Computed values

- Nb$_{3}$Cl$_{8}$ (triniobium octachloride), sheet: DFT (PBE) (remark: doubtful: the average over energy may be far from the value at the Fermi level itself, and can even change the other way) density of states within about 0.2 eV of the Fermi level 0.477 states/eV per atom
- C54 titanium disilicide, -0.5% uniaxial strain along [001]: DFT (PBE) density of states within about 0.2 eV of the Fermi level 0.368 states/eV per atom, energy relative to the unstrained cell 0.438 meV/atom, uniaxial stress, positive in tension -1.975 GPa
- PtPdCo$_{2}$Si$_{4}$ in Pm, No. 6: DFT (PBE) density of states within about 0.2 eV of the Fermi level 0.293 states/eV per atom
- tetragonal molybdenum disilicide, -0.8% uniaxial strain along [110]: rSCAN density of states within about 0.2 eV of the Fermi level 0.073 states/eV per atom
- Co$_{2}$AgCu in P$\bar{6}$m2, No. 187, on the lattice of Co2AgAl: DFT (PBE) (remark: doubtful) density of states within about 0.2 eV of the Fermi level 1.081 states/eV per atom
- Ag (silver): optB88-vdW density of states within about 0.2 eV of the Fermi level 0.272 states/eV per atom, mean Fermi velocity 14.07 10⁵ m/s, shear modulus (Hill average) 27.59 GPa, Young's modulus (Hill average) 75.66 GPa, elastic constant C11 117.6 GPa, elastic constant C12 87.98 GPa [experiment: shear modulus = 29 GPa (fcc), Young's modulus = 83 GPa (fcc), C11 = 124 GPa (A1, single crystal, 298 K, adiabatic), C12 = 90.7 GPa (fcc, single crystal, 298 K)]
- D019 Mn$_{3}$Ga, on the lattice of Mn3Sn: DFT (PBE) (remark: doubtful) density of states within about 0.2 eV of the Fermi level 1.105 states/eV per atom, spin polarisation near the Fermi level 22.98 %
- Sr2PdZnSi6 in Cm, at 20 GPa: revPBE density of states within about 0.2 eV of the Fermi level 0.213 states/eV per atom
- rock-salt cadmium telluride, on the lattice of HgTe: DFT (PBEsol) density of states within about 0.2 eV of the Fermi level 0.438 states/eV per atom, mean Fermi velocity 5.795 10⁵ m/s, shear modulus (Hill average) 21.07 GPa, Young's modulus (Hill average) 56.19 GPa, elastic constant C11 101.9 GPa, elastic constant C12 33.30 GPa [experiment: unstrained CdTe (F-43m): shear modulus = 13.9 GPa (polycrystal), Young's modulus = 38 GPa (polycrystal, 298 K)]
- alpha-tantalum: optB88-vdW density of states within about 0.2 eV of the Fermi level 1.386 states/eV per atom, mean Fermi velocity 5.854 10⁵ m/s
- PbHgTe$_{2}$ in R$\bar{3}$m, No. 166: DFT (r2SCAN) density of states within about 0.2 eV of the Fermi level 0.326 states/eV per atom, mean Fermi velocity 6.126 10⁵ m/s
- NbMoRu$_{6}$ in P4/mmm, No. 123, +2% biaxial strain in the (001) plane: DFT (r2SCAN) density of states within about 0.2 eV of the Fermi level 1.020 states/eV per atom, energy relative to the unstrained cell 13.98 meV/atom, mean in-plane stress, positive in tension 7.430 GPa
- SrCu2O3 in Cmmm, at 4.5 GPa: r2SCAN+SOC density of states within about 0.2 eV of the Fermi level 0.301 states/eV per atom
- MnZn$_{3}$ in P6$_{3}$/mmc, No. 194, +2% uniaxial strain along [1-100], other dimensions held: DFT (PBEsol) density of states within about 0.2 eV of the Fermi level 0.431 states/eV per atom, spin polarisation near the Fermi level -20.37 %, largest spin moment on one atom 3.080 μB, energy relative to the unstrained cell 2.460 meV/atom, uniaxial stress, positive in tension 2.956 GPa [experiment: unstrained MnZn3 (α): ordered moment = 2.5 μB (for Mn, neutron diffraction)]
- V3Fe in Fm-3m: DFT (PBEsol) density of states within about 0.2 eV of the Fermi level 0.648 states/eV per atom, mean Fermi velocity 3.934 10⁵ m/s
- SrAlSi in P$\bar{6}$m2, No. 187: BLYP density of states within about 0.2 eV of the Fermi level 0.406 states/eV per atom, mean Fermi velocity 5.638 10⁵ m/s
- PtPdGe$_{2}$ in Pmn2$_{1}$, No. 31, at 5 GPa: DFT (PBE) density of states within about 0.2 eV of the Fermi level 0.257 states/eV per atom
- MnCoSn$_{2}$ in Fm$\bar{3}$m, No. 225, -2.4% biaxial strain in the (111) plane: LAK (remark: not the ground state) density of states within about 0.2 eV of the Fermi level 0.773 states/eV per atom, mean Fermi velocity 2.919 10⁵ m/s, spin polarisation near the Fermi level -69.54 %, largest spin moment on one atom 3.181 μB
- HfTiVN3 in P3m1, at 8 GPa: DFT (PBEsol) density of states within about 0.2 eV of the Fermi level 0.474 states/eV per atom
- ZrTi$_{2}$VSi$_{4}$ in Pmmm, No. 47: DFT (LDA) density of states within about 0.2 eV of the Fermi level 0.593 states/eV per atom
- GePbC2 in R3m: DFT (PBEsol) density of states within about 0.2 eV of the Fermi level 0.322 states/eV per atom, mean Fermi velocity 6.398 10⁵ m/s
- ordered CdSe$_{0.2}$Te$_{0.8}$ in I4/mmm, No. 139, at 3 GPa: revTPSS density of states within about 0.2 eV of the Fermi level 0.382 states/eV per atom
- CoPSe3 in R-3, at 2 GPa: rev-vdW-DF2 density of states within about 0.2 eV of the Fermi level 0.260 states/eV per atom
- Hg$_{3}$Se$_{2}$Te in P$\bar{3}$m1, No. 164: DFT (r2SCAN) (remark: doubtful) density of states within about 0.2 eV of the Fermi level 0.447 states/eV per atom
- Co$_{2}$InBi in P2$_{1}$, No. 4, at 4 GPa: PW91 (remark: doubtful) density of states within about 0.2 eV of the Fermi level 0.696 states/eV per atom
- CdSnSe$_{2}$ in P4mm, No. 99: DFT (r2SCAN) density of states within about 0.2 eV of the Fermi level 0.126 states/eV per atom
- Co$_{3}$NiCu in R3m, No. 160, -1.6% uniaxial strain along [0001]: DFT (PBEsol) density of states within about 0.2 eV of the Fermi level 0.902 states/eV per atom, spin polarisation near the Fermi level -65.60 %, largest spin moment on one atom 1.697 μB, energy relative to the unstrained cell 3.622 meV/atom
- beta-diplatinum silicide: DFT (r2SCAN) density of states within about 0.2 eV of the Fermi level 0.186 states/eV per atom
- delta-WN in P-6m2: DFT (PBEsol) density of states within about 0.2 eV of the Fermi level 0.490 states/eV per atom, mean Fermi velocity 7.300 10⁵ m/s
- B$_{2}$Al$_{3}$AsSb$_{4}$ in Imm2, No. 44: PBE+D3 (remark: doubtful) density of states within about 0.2 eV of the Fermi level 0.047 states/eV per atom
- TiNbMo2 in Imm2, +2.4% biaxial strain in the (001) plane: rev-vdW-DF2 density of states within about 0.2 eV of the Fermi level 0.961 states/eV per atom, energy relative to the unstrained cell 14.68 meV/atom, mean in-plane stress, positive in tension 5.316 GPa
- Ba$_{2}$TiNbO$_{6}$ in Fm$\bar{3}$m, No. 225, at 8 GPa: DFT (PBE) density of states within about 0.2 eV of the Fermi level 0.202 states/eV per atom